Relaxed structures from a DFT study of an Al vacancy near the interface of SiO2 on the polar faces of Al0.25Ga0.75N

They can include metastable forms and reference structures, such as a clean host or a free molecule. Learned potentials proposed many of the starting structures, and made any amorphous part.

A periodic cell (Al19Ga59H6N75O73Si33, net moment 1 μB), relaxed in r2SCAN:
265
Lattice="11.4786 0 0 -0.4415 11.4701 0 0.8757 -0.6175 24.9292" pbc="T T T"
N 8.436 7.223 0.485
N 2.26 8.891 0.503
N 9.34 4.214 0.688
N 6.189 4.955 0.739
N 3.237 5.767 0.718
N 0.093 6.491 0.708
N 5.348 7.997 0.745
N 4.556 11.098 0.654
N 10.673 9.607 0.824
N 7.727 10.377 0.818
N 1.807 0.48 0.86
N 10.31 1.181 0.92
N 7.163 1.978 0.869
N 0.976 3.449 0.852
N 4.083 2.781 0.951
Ga 10.223 7.755 1.235
Al 0.97 10.126 1.242
Ga 6.755 0.153 1.322
Ga 3.673 0.938 1.274
Ga 11.091 4.746 1.343
Ga 7.965 5.461 1.271
Ga 1.862 7.067 1.259
Ga 7.153 8.561 1.268
Ga 8.955 2.449 1.402
Ga 2.728 4.045 1.449
Al 4.963 6.222 1.448
Ga 4.051 9.341 1.395
Al 9.417 10.904 1.43
Al 0.526 1.715 1.456
Ga 5.856 3.253 1.531
N 3.626 1.006 3.245
N 1.891 7.044 3.237
N 10.211 7.755 3.228
N 7.371 8.6 3.175
N 0.959 10.062 3.157
N 6.752 0.173 3.277
N 0.555 1.699 3.319
N 11.102 4.729 3.292
N 7.977 5.488 3.273
N 4.923 6.117 3.261
N 9.368 10.856 3.309
N 8.933 2.459 3.351
N 5.875 3.257 3.447
N 2.717 4.068 3.381
N 3.924 9.433 3.469
Ga 1.886 0.385 3.84
Al 2.187 8.804 3.794
Ga 4.521 11.248 3.814
Ga 10.27 1.176 3.928
Ga 4.06 2.769 3.941
Ga 0.97 3.483 3.948
Ga 9.333 4.256 3.938
Al 3.25 5.824 3.906
Ga 0.105 6.509 3.87
Ga 8.459 7.229 3.942
Ga 10.684 9.548 3.852
Ga 7.59 10.355 3.935
Ga 7.175 1.947 3.97
Al 6.231 5.068 3.952
Al 4.034 9.342 5.532
N 2.255 8.749 5.713
N 1.899 0.369 5.795
N 3.202 5.805 5.831
N 10.706 9.537 5.807
N 4.569 11.123 5.794
N 10.277 1.137 5.868
N 7.162 1.89 5.913
N 4.078 2.703 5.892
N 0.954 3.474 5.887
N 9.389 4.256 5.896
N 6.25 5.086 5.88
N 0.117 6.472 5.855
N 8.397 7.307 5.904
N 7.559 10.324 5.89
Ga 3.662 0.88 6.435
Al 1.874 7.002 6.39
Ga 1.004 10.06 6.41
Al 6.725 0.127 6.459
Ga 0.586 1.646 6.459
Ga 8.951 2.429 6.468
Ga 5.862 3.241 6.491
Ga 2.744 3.996 6.458
Al 11.141 4.716 6.465
Ga 10.241 7.77 6.464
Ga 9.389 10.806 6.45
Ga 8.025 5.498 6.564
Ga 4.906 6.296 6.667
Ga 7.108 8.591 6.677
N 5.044 8.368 6.763
N 4.419 8.981 8.196
N 1.957 6.904 8.298
N 6.82 0.073 8.358
N 3.712 0.826 8.403
N 0.673 1.551 8.405
N 8.997 2.367 8.389
N 2.822 3.88 8.4
N 11.196 4.649 8.353
N 10.313 7.75 8.413
N 1.13 10.052 8.374
N 9.477 10.749 8.389
N 5.889 3.188 8.453
N 8.054 5.423 8.521
N 5.088 6.145 8.627
N 7.235 8.448 8.602
Ga 2.478 8.693 8.76
Al 4.143 2.636 8.931
Ga 0.149 6.443 8.941
Ga 4.637 10.967 8.899
Al 1.986 0.33 9.007
Ga 10.336 1.086 8.974
Ga 7.231 1.879 9.026
Ga 1.045 3.362 9.043
Ga 9.438 4.143 9.043
Ga 3.288 5.623 9.079
Ga 10.828 9.512 9.063
Ga 7.72 10.268 9.056
Al 6.357 4.877 9.195
Ga 8.594 7.197 9.172
Al 5.552 7.873 9.257
N 2.467 8.667 10.723
N 4.121 2.681 10.774
N 10.336 1.089 10.879
N 0.208 6.47 10.869
N 4.583 10.947 10.922
N 2.018 0.348 10.961
N 7.29 1.869 10.977
N 1.023 3.272 10.993
N 9.474 4.071 10.954
N 7.756 10.258 10.965
N 6.358 4.872 11.149
N 3.229 5.68 11.062
Al 1.933 6.948 11.144
N 8.604 7.196 11.109
N 10.886 9.543 11.064
N 5.408 8.02 11.198
Ga 3.833 0.928 11.401
Ga 6.832 0.068 11.516
Ga 11.241 4.648 11.534
Ga 1.25 9.997 11.506
Al 0.583 1.499 11.563
Al 9.056 2.332 11.566
Ga 5.854 3.026 11.613
Al 4.001 9.28 11.629
Ga 9.499 10.804 11.558
Ga 2.777 3.838 11.675
Ga 8.201 5.359 11.708
Ga 7.289 8.499 11.733
Ga 5.012 6.151 11.843
Ga 10.4 7.71 11.774
O 5.131 1.956 13.048
O 2.696 9.649 13.048
O 11.727 0.891 13.174
H 2.835 3.707 13.19
O 6.923 -0.151 13.286
O 9.336 2.095 13.26
O 11.416 5.128 13.269
H 10.642 7.866 13.279
O 8.721 5.2 13.421
O 7.569 8.863 13.502
O 5.025 5.994 13.663
O 9.089 11.008 13.772
Si 10.319 1.043 13.975
Si 7.506 10.366 14.064
Si 10.12 5.209 14.212
O 3.329 7.688 14.633
Si 5.248 2.27 14.653
Si 3.007 9.258 14.662
O 6.417 3.417 14.779
O 4.35 10.102 14.89
Si 4.166 6.335 14.984
O 3.773 2.71 15.155
O 10.207 3.977 15.245
O 3.006 5.219 15.244
O 10.125 6.533 15.183
O 10.665 1.427 15.504
O 5.665 1.025 15.583
O 6.898 10.434 15.575
O 1.194 3.195 15.697
Si 2.72 3.733 15.83
O 1.867 9.515 15.781
O 7.775 5.585 15.905
Si 5.361 10.915 15.861
Si 11.108 2.919 16.03
Si 7.15 4.07 16.079
Si 8.97 6.663 16.291
O 5.061 6.566 16.353
O 8.647 8.26 16.505
O 10.918 9.66 16.644
O 8.17 3.006 16.744
Si 0.969 9.391 17.148
O 5.951 4.258 17.162
Si 9.47 9.39 17.346
O 4.85 10.565 17.347
O 3.007 3.788 17.397
O 10.656 3.026 17.594
O 8.61 10.743 17.621
Si 5.607 5.753 17.684
O 9.49 6.185 17.751
O 1.07 7.944 17.917
Si 9.095 2.957 18.087
O 1.453 10.544 18.205
O 6.938 6.274 18.5
O 4.404 5.636 18.745
Si 3.135 4.622 18.754
O 9.86 8.897 18.843
Si 5.353 -0.442 18.9
O 8.885 1.581 18.886
Si 8.451 5.78 18.93
Si 8.464 0.033 18.955
O 1.831 5.557 18.955
O 6.887 -0.064 19.143
O 4.482 0.917 19.108
O 8.613 4.166 19.07
Si 1.38 7.075 19.282
Si 1.67 -0.361 19.727
O 3.369 3.449 19.823
O 4.428 9.757 19.802
O 2.083 1.188 19.93
O 2.603 7.822 20.027
Si 3.562 1.868 20.071
O 11.165 10.891 20.114
Si 9.946 9.842 20.17
O 8.911 6.505 20.293
O 11.58 6.882 20.283
O 8.634 10.764 20.264
Si 3.247 9.132 20.729
O 2.104 10.276 20.8
Si 10.189 7.137 21.067
O 10.073 8.734 21.318
O 4.293 1.903 21.505
O 5.737 -0.228 22.119
O 3.62 8.711 22.256
Si 5.208 1.199 22.61
O 10.069 6.492 22.58
O 5.306 4.257 23.219
O 6.112 8.681 23.191
O 11.439 4.315 23.284
O 2.707 4.742 23.339
O 1.545 7.354 23.267
O 6.396 1.997 23.373
O 10.139 1.971 23.386
O 8.732 4.169 23.367
O 7.333 6.315 23.442
O 1.496 0.907 23.462
O 8.703 8.378 23.544
O 8.127 -0.51 23.583
O 4.61 6.673 23.571
Si 2.696 8.414 23.579
Ga 5.942 10.406 23.575
O 10.271 10.415 23.574
Ga 6.97 3.787 23.738
Ga 1.146 5.613 23.687
Si 8.905 6.788 23.677
O 1.984 9.895 23.703
O 4.086 0.703 23.759
Si 10.153 3.519 23.796
Ga 11.228 0.647 23.867
Si 4.153 5.123 23.857
Si 6.08 7.292 23.892
Si 2.664 -0.007 24.032
Si 8.807 9.91 23.976
H 11.476 9.066 24.732
H 7.995 1.354 24.773
H 1.89 2.831 24.756
H 5.066 2.243 24.87

A periodic cell (Al19Ga59H6N75O73Si33, net moment 1 μB), relaxed in r2SCAN:
265
Lattice="11.4786 0 0 -0.4415 11.4701 0 0.8757 -0.6175 24.9292" pbc="T T T"
N 2.274 8.841 0.41
N 8.494 7.168 0.468
N 4.626 11.09 0.541
N 9.398 4.155 0.679
N 6.239 4.902 0.725
N 3.287 5.727 0.704
N 0.155 6.445 0.7
N 5.411 7.947 0.675
N 1.034 3.397 0.849
N 10.744 9.562 0.841
N 7.779 10.341 0.811
N 1.877 0.413 0.857
N 10.371 1.132 0.923
N 7.219 1.912 0.863
N 4.13 2.712 0.951
Ga 4.076 9.321 1.126
Ga 8.021 5.405 1.247
Ga 10.286 7.707 1.225
Ga 7.206 8.517 1.241
Ga 6.787 0.091 1.33
Ga 3.744 0.863 1.29
Ga 11.15 4.697 1.335
Ga 1.92 7.03 1.257
Al 1.043 10.066 1.275
Ga 9.009 2.392 1.4
Ga 2.786 3.993 1.437
Al 5.013 6.184 1.412
Al 9.476 10.857 1.427
Al 0.592 1.658 1.452
Ga 5.907 3.191 1.505
N 3.882 9.447 3.079
N 8.039 5.434 3.243
N 4.973 6.066 3.238
N 10.291 7.71 3.212
N 7.438 8.552 3.154
N 1.077 9.989 3.198
N 6.776 0.088 3.291
N 3.719 0.875 3.275
N 0.623 1.641 3.317
N 8.977 2.397 3.348
N 11.164 4.683 3.284
N 1.967 7.007 3.252
N 9.445 10.804 3.306
N 5.922 3.192 3.418
N 2.784 3.995 3.37
Ga 1.948 0.332 3.87
Ga 10.33 1.129 3.929
Ga 4.122 2.679 3.937
Ga 1.027 3.431 3.946
Ga 9.389 4.2 3.924
Al 6.3 4.996 3.917
Al 3.294 5.759 3.904
Ga 0.175 6.465 3.872
Ga 8.543 7.171 3.905
Al 2.333 8.739 3.887
Ga 10.765 9.496 3.861
Ga 7.662 10.312 3.932
Ga 4.582 11.058 3.916
Ga 7.212 1.876 3.966
N 1.938 0.338 5.821
N 6.335 4.959 5.828
N 3.23 5.75 5.822
N 2.398 8.736 5.808
N 10.771 9.508 5.813
N 10.321 1.109 5.867
N 7.196 1.825 5.907
N 4.116 2.651 5.886
N 0.99 3.438 5.883
N 9.443 4.209 5.877
N 0.192 6.445 5.854
N 8.537 7.232 5.855
N 7.627 10.309 5.881
N 4.597 11.011 5.879
N 5.423 8.019 6.121
Al 1.933 6.974 6.429
Al 6.765 0.082 6.494
Ga 3.695 0.851 6.476
Ga 0.617 1.621 6.475
Ga 8.983 2.393 6.46
Ga 5.903 3.175 6.488
Ga 2.776 3.955 6.455
Al 11.184 4.691 6.458
Ga 8.08 5.451 6.528
Ga 5.002 6.182 6.521
Ga 10.319 7.735 6.465
Ga 7.239 8.51 6.521
Al 4.095 9.294 6.475
Ga 1.048 10.035 6.457
Ga 9.439 10.784 6.455
N 11.185 4.665 8.345
N 1.932 6.959 8.332
N 6.762 0.101 8.39
N 3.673 0.884 8.435
N 0.652 1.572 8.421
N 8.98 2.38 8.382
N 5.869 3.22 8.449
N 2.81 3.914 8.397
N 10.283 7.768 8.414
N 4.167 9.24 8.39
N 1.067 10.092 8.426
N 9.442 10.765 8.393
N 8.039 5.44 8.483
N 5.058 6.227 8.53
N 7.151 8.48 8.49
Al 4.118 2.674 8.946
Ga 2.37 8.753 8.936
Ga 10.314 1.101 8.982
Ga 7.211 1.906 9.031
Ga 1.034 3.386 9.042
Ga 9.421 4.16 9.028
Ga 3.269 5.676 9.049
Ga 0.123 6.459 8.952
Ga 7.665 10.286 9.02
Ga 4.562 11.051 9.044
Al 1.96 0.367 9.055
Al 6.325 4.94 9.149
Ga 8.527 7.231 9.123
Ga 10.78 9.535 9.086
Al 5.423 8.001 9.151
N 4.088 2.725 10.784
N 10.303 1.115 10.887
N 9.436 4.098 10.94
N 0.155 6.485 10.876
N 2.36 8.681 10.87
N 7.698 10.289 10.936
N 1.995 0.388 11.007
N 7.258 1.912 10.984
N 0.994 3.304 10.989
N 3.2 5.716 11.036
N 4.535 11.024 11.03
N 6.32 4.925 11.11
N 8.542 7.24 11.062
N 5.345 8.076 11.15
N 10.832 9.576 11.087
Al 1.874 6.948 11.211
Ga 6.797 0.112 11.536
Ga 3.806 1.003 11.524
Ga 11.201 4.667 11.528
Al 0.553 1.536 11.571
Al 9.024 2.364 11.568
Ga 5.822 3.077 11.587
Ga 1.182 10.052 11.594
Ga 9.439 10.829 11.552
Ga 2.749 3.884 11.664
Ga 8.164 5.401 11.672
Ga 7.22 8.536 11.697
Al 3.946 9.334 11.663
Ga 4.976 6.211 11.805
Ga 10.336 7.738 11.756
O 5.067 1.964 13.036
O 2.668 9.766 13.11
O 11.715 0.944 13.188
H 2.796 3.764 13.182
O 6.949 -0.064 13.306
O 9.312 2.124 13.26
O 11.398 5.136 13.267
H 10.55 7.856 13.269
O 8.701 5.25 13.385
O 7.523 8.909 13.467
O 4.987 6.033 13.632
O 9.09 11.028 13.755
Si 10.299 1.074 13.972
Si 7.502 10.403 14.055
Si 10.092 5.233 14.194
Si 5.205 2.269 14.646
O 3.263 7.699 14.596
Si 3.001 9.284 14.678
O 6.383 3.41 14.758
O 4.396 10.041 14.905
Si 4.13 6.363 14.957
O 3.732 2.718 15.144
O 10.156 3.996 15.226
O 2.988 5.234 15.241
O 10.103 6.55 15.176
O 10.629 1.453 15.506
O 5.611 1.016 15.569
O 6.917 10.469 15.575
O 1.153 3.233 15.685
Si 2.687 3.749 15.82
O 1.887 9.554 15.816
O 7.749 5.595 15.881
Si 5.37 10.914 15.86
Si 11.068 2.95 16.018
Si 7.117 4.08 16.054
O 5.029 6.602 16.326
Si 8.946 6.672 16.281
O 8.636 8.27 16.509
O 10.917 9.665 16.634
O 8.128 3.016 16.735
O 5.911 4.283 17.123
Si 0.962 9.401 17.157
Si 9.47 9.399 17.341
O 4.866 10.566 17.347
O 2.977 3.781 17.388
O 10.617 3.065 17.582
O 8.612 10.752 17.62
Si 5.575 5.778 17.652
O 9.459 6.182 17.739
O 1.066 7.938 17.894
Si 9.058 2.973 18.075
O 1.43 10.542 18.231
O 6.907 6.291 18.475
Si 3.122 4.615 18.742
O 4.376 5.647 18.717
O 9.875 8.915 18.838
Si 5.36 -0.453 18.901
O 8.869 1.594 18.873
Si 8.415 5.788 18.916
Si 8.465 0.042 18.951
O 1.814 5.544 18.953
O 4.477 0.898 19.108
O 8.562 4.174 19.061
O 6.89 -0.067 19.15
Si 1.37 7.069 19.258
Si 1.677 -0.363 19.756
O 3.384 3.444 19.809
O 4.441 9.731 19.785
O 2.09 1.187 19.958
O 2.592 7.818 20.002
Si 3.575 1.863 20.073
O 11.561 6.889 20.245
Si 9.948 9.846 20.177
O 11.179 10.881 20.171
O 8.886 6.512 20.276
O 8.645 10.781 20.26
Si 3.257 9.11 20.709
O 2.136 10.273 20.805
Si 10.178 7.129 21.04
O 10.044 8.722 21.314
O 4.329 1.902 21.497
O 5.782 -0.244 22.056
O 3.628 8.659 22.231
O 10.103 6.452 22.541
Si 5.245 1.168 22.583
O 6.15 8.645 23.147
O 5.342 4.174 23.224
O 1.52 7.323 23.221
O 11.481 4.276 23.279
O 2.752 4.719 23.319
O 6.45 1.935 23.358
O 10.196 1.915 23.375
O 8.782 4.108 23.365
O 7.399 6.258 23.381
O 8.224 -0.56 23.514
O 1.551 0.898 23.494
O 4.688 6.606 23.519
Si 2.667 8.389 23.531
Ga 6.035 10.392 23.489
O 8.746 8.325 23.56
O 1.984 9.877 23.648
O 10.355 10.35 23.595
O 4.131 0.656 23.727
Ga 7.017 3.722 23.723
Ga 1.187 5.577 23.671
Si 8.962 6.733 23.659
Si 10.207 3.462 23.789
Si 4.204 5.077 23.838
Si 6.151 7.239 23.819
Ga 11.285 0.597 23.87
Si 2.715 -0.048 24.024
Si 8.879 9.861 23.968
H 11.563 9.036 24.749
H 8.057 1.275 24.766
H 1.942 2.769 24.753
H 5.099 2.148 24.867

A periodic cell (Al19Ga59H6N75O73Si33, charge +1), relaxed in r2SCAN:
265
Lattice="11.4786 0 0 -0.4415 11.4701 0 0.8757 -0.6175 24.9292" pbc="T T T"
N 2.297 8.809 0.325
N 8.512 7.193 0.485
N 4.635 11.123 0.524
N 9.406 4.163 0.686
N 6.251 4.927 0.731
N 3.293 5.739 0.705
N 0.16 6.457 0.698
N 5.397 7.978 0.718
N 1.915 0.471 0.815
N 1.044 3.412 0.843
N 7.8 10.348 0.827
N 10.392 1.145 0.925
N 7.231 1.921 0.866
N 4.153 2.756 0.914
N 10.821 9.587 0.92
Ga 4.033 9.366 1.071
Al 1.166 10.104 1.146
Ga 8.037 5.421 1.247
Ga 1.925 7.034 1.237
Ga 10.304 7.722 1.227
Ga 6.797 0.096 1.32
Ga 3.773 0.919 1.272
Ga 11.157 4.705 1.329
Ga 7.216 8.531 1.316
Al 0.612 1.669 1.437
Ga 9.023 2.396 1.4
Ga 2.796 4.004 1.425
Al 5.015 6.202 1.397
Al 9.504 10.87 1.424
Ga 5.925 3.206 1.497
N 3.435 9.679 2.969
N 1.778 10.061 3.001
N 8.051 5.428 3.245
N 4.955 5.994 3.235
N 10.31 7.673 3.222
N 7.406 8.541 3.198
N 6.732 0.062 3.281
N 3.768 1.014 3.255
N 0.648 1.612 3.308
N 11.166 4.658 3.284
N 1.965 6.952 3.254
N 9.45 10.822 3.31
N 8.984 2.378 3.352
N 5.954 3.206 3.412
N 2.783 3.992 3.361
Ga 2.057 0.403 3.854
Ga 10.35 1.131 3.944
Ga 1.034 3.415 3.949
Ga 9.391 4.185 3.93
Al 6.335 4.982 3.938
Al 3.273 5.713 3.929
Ga 0.176 6.422 3.899
Ga 8.475 7.172 3.913
Ga 7.597 10.269 3.926
Ga 4.501 11.113 3.893
Ga 7.212 1.856 3.966
Ga 4.156 2.739 3.953
Al 2.376 8.58 3.992
Ga 10.438 9.386 3.978
N 1.953 0.32 5.799
N 6.344 4.95 5.838
N 3.233 5.73 5.836
N 10.774 9.489 5.83
N 10.332 1.098 5.875
N 7.197 1.812 5.904
N 4.127 2.649 5.897
N 1 3.418 5.883
N 9.448 4.193 5.882
N 0.199 6.42 5.872
N 8.548 7.222 5.867
N 2.402 8.693 5.851
N 7.632 10.299 5.882
N 4.587 10.992 5.856
N 5.428 7.999 6.059
Al 6.76 0.067 6.486
Ga 3.708 0.841 6.486
Ga 0.63 1.602 6.483
Ga 8.983 2.379 6.468
Ga 5.912 3.168 6.505
Ga 2.784 3.938 6.478
Al 11.188 4.663 6.473
Ga 8.088 5.438 6.54
Ga 5.016 6.201 6.523
Al 1.935 6.931 6.477
Ga 10.32 7.692 6.503
Ga 7.206 8.488 6.503
Al 4.136 9.257 6.479
Ga 1.069 10.028 6.458
Ga 9.422 10.791 6.483
N 6.761 0.086 8.384
N 3.677 0.871 8.436
N 0.66 1.554 8.424
N 8.985 2.362 8.387
N 2.812 3.898 8.411
N 11.19 4.646 8.356
N 1.935 6.936 8.361
N 10.292 7.752 8.435
N 4.169 9.23 8.397
N 1.07 10.078 8.419
N 9.448 10.749 8.405
N 5.876 3.204 8.458
N 8.046 5.424 8.491
N 5.061 6.21 8.539
N 7.156 8.464 8.495
Ga 2.375 8.74 8.947
Ga 10.32 1.088 8.996
Ga 7.215 1.888 9.039
Al 4.124 2.659 8.957
Ga 9.425 4.141 9.04
Ga 0.127 6.435 8.977
Ga 7.664 10.273 9.024
Al 1.967 0.352 9.068
Ga 1.038 3.367 9.059
Ga 3.279 5.656 9.069
Ga 8.527 7.215 9.127
Ga 10.789 9.523 9.105
Ga 4.564 11.038 9.053
Al 6.329 4.924 9.159
Al 5.424 7.987 9.152
N 4.092 2.712 10.792
N 10.309 1.099 10.896
N 9.441 4.083 10.949
N 0.158 6.472 10.895
N 2.362 8.668 10.876
N 7.702 10.275 10.937
N 2.001 0.374 11.013
N 7.263 1.897 10.987
N 0.996 3.289 11.002
N 3.205 5.701 11.049
N 4.538 11.012 11.034
N 6.323 4.911 11.116
N 8.541 7.225 11.067
N 10.839 9.563 11.102
Al 1.881 6.936 11.226
N 5.348 8.064 11.151
Ga 6.8 0.098 11.539
Ga 3.812 0.992 11.543
Ga 11.204 4.651 11.547
Al 0.558 1.518 11.583
Al 9.028 2.348 11.577
Ga 5.825 3.063 11.596
Ga 1.193 10.042 11.624
Ga 9.441 10.816 11.576
Ga 2.754 3.869 11.675
Ga 8.163 5.384 11.679
Ga 7.217 8.524 11.703
Al 3.95 9.322 11.667
Ga 4.981 6.2 11.817
Ga 10.336 7.725 11.757
O 5.069 1.951 13.039
O 2.649 9.766 13.108
O 11.721 0.921 13.197
H 2.796 3.75 13.193
O 6.957 -0.08 13.305
O 9.322 2.112 13.267
O 11.398 5.133 13.28
H 10.509 7.835 13.281
O 8.702 5.23 13.389
O 7.534 8.893 13.468
O 4.993 6.034 13.64
O 9.096 11.014 13.751
Si 10.307 1.062 13.983
Si 7.507 10.387 14.058
Si 10.09 5.226 14.208
O 3.257 7.698 14.584
Si 5.204 2.265 14.652
Si 2.993 9.283 14.679
O 6.38 3.409 14.76
O 4.392 10.042 14.879
Si 4.125 6.363 14.96
O 3.729 2.713 15.14
O 10.155 3.992 15.238
O 2.984 5.23 15.23
O 10.094 6.551 15.175
O 10.631 1.446 15.515
O 5.616 1.01 15.566
O 6.913 10.455 15.572
O 1.152 3.229 15.686
Si 2.685 3.747 15.818
O 1.886 9.557 15.82
Si 5.365 10.905 15.847
O 7.743 5.599 15.878
Si 11.069 2.944 16.03
Si 7.111 4.084 16.058
O 5.017 6.608 16.331
Si 8.935 6.677 16.285
O 8.631 8.277 16.505
O 10.909 9.675 16.624
O 8.124 3.024 16.741
O 5.902 4.29 17.123
Si 0.951 9.406 17.155
Si 9.465 9.407 17.337
O 4.851 10.549 17.327
O 2.981 3.785 17.382
O 10.615 3.063 17.591
O 8.607 10.761 17.615
Si 5.566 5.782 17.657
O 9.45 6.19 17.741
O 1.044 7.938 17.882
Si 9.053 2.977 18.082
O 1.415 10.541 18.238
O 6.9 6.294 18.478
Si 3.11 4.622 18.736
O 4.366 5.651 18.721
O 9.875 8.925 18.834
Si 5.346 -0.444 18.871
Si 8.452 0.048 18.944
O 8.861 1.599 18.879
O 1.796 5.545 18.937
Si 8.408 5.793 18.921
O 6.875 -0.057 19.125
O 4.46 0.908 19.063
O 8.561 4.18 19.068
Si 1.353 7.069 19.243
Si 1.662 -0.361 19.761
O 3.359 3.45 19.806
O 4.425 9.751 19.77
O 2.095 1.183 19.972
Si 3.576 1.87 20.047
O 2.584 7.818 19.974
O 11.555 6.896 20.247
Si 9.935 9.854 20.173
O 11.162 10.898 20.179
O 8.879 6.517 20.283
O 8.625 10.779 20.254
Si 3.243 9.111 20.677
O 2.113 10.262 20.81
Si 10.173 7.139 21.041
O 10.035 8.733 21.315
O 4.382 1.916 21.445
O 5.83 -0.232 22.032
O 3.628 8.655 22.197
Si 5.284 1.186 22.54
O 10.104 6.464 22.55
O 5.333 4.143 23.249
O 1.494 7.338 23.19
O 6.137 8.666 23.191
O 6.493 1.941 23.327
O 11.49 4.273 23.286
O 2.752 4.745 23.327
O 10.197 1.913 23.391
O 8.791 4.117 23.378
O 7.408 6.268 23.426
O 8.263 -0.545 23.523
O 1.556 0.904 23.451
O 4.722 6.596 23.505
Si 2.668 8.38 23.483
Ga 6.069 10.424 23.478
O 8.74 8.338 23.56
O 4.155 0.68 23.672
Ga 7.028 3.728 23.707
Ga 1.178 5.594 23.653
Si 8.973 6.753 23.675
O 2.013 9.883 23.681
O 10.395 10.331 23.655
Si 10.214 3.462 23.794
Si 4.21 5.084 23.835
Si 6.16 7.255 23.847
Ga 11.3 0.598 23.863
Si 2.74 -0.013 23.982
Si 8.9 9.862 23.988
H 1.949 2.787 24.747
H 8.076 1.282 24.768
H 5.117 2.206 24.83
H 11.637 9.068 24.823
